Computed values

We ran ωB97M-V//ωB97X-D3(BJ) on gaseous HfEtCl2⁺ (rearranged, cation of: dichloro(ethyl)hafnium) and found that its ground state multiplicity M is 1.